First-principles data

r2SCAN+U predicts that orthorhombic Cs7Mn2F11 in No. 65 has a calculated least direct gap of 4.29 eV.
DFT-PBE gives rhombohedral TbMg6 in No. 166 a density of 2.98 g/cm³, an energy above competing phases of 33 meV/atom and a states at Fermi level of 0.67 per eV per atom.
r2SCAN+U gives monoclinic NaBaVO4 in No. 14 a volume of 16.3 Å³/atom.
DFT (r2SCAN) gives monoclinic SrNiMnO4 in No. 11 a largest atomic moment of 2.56 μB, a magnetisation of 0.14 T and a lead of parallel spins over the best other order of -33 meV per magnetic atom.
PBEsol+DMFT at 600 K, paramagnetic predicts that Li3CrF6 in P-4n2 has a largest instantaneous local moment along one axis by DMFT of 3.02 μB, a paramagnet's largest lasting local moment along one axis by DMFT of 2.9 μB and a gap of the paramagnet by DMFT of 5.1 eV.
r2SCAN+U gives MnPO4·H2O in C2/c a largest atomic moment of 3.34 μB, a magnetisation of 0.00 T and a lead of parallel spins over the best other order of -7 meV per magnetic atom.
PBE0 predicts that monoclinic SmZrF7 in No. 4 (remark: 4f moments left out) has a magnetic moment of 0.00 μB/atom.
r2SCAN+U gives orthorhombic FeRh2BO6 in No. 62 a volume of 9.8 Å³/atom.
DFT (r2SCAN) gives WC-type ZrTe a density of 7.49 g/cm³, an energy above competing phases of -25 meV/atom, a cohesive energy of 5.02 eV/atom and a states at Fermi level of 0.12 per eV per atom.
DFT (r2SCAN) predicts that rhombohedral RbErO2 in No. 166 has a density of 7.12 g/cm³ and an energy above competing phases of -108 meV/atom.
DFT (r2SCAN) predicts that cubic HfCo2Be in No. 225 has a largest atomic moment of 0.80 μB, a magnetisation of 0.00 T, a size of the spin polarisation at Fermi level of 0.0 % and a lead of parallel spins over the best other order of -7 meV per magnetic atom.
r2SCAN+U gives hexagonal Ra2GdWO6 in No. 194 (remark: the magnetic order is undecided) a magnetic moment of 0.00 μB/atom.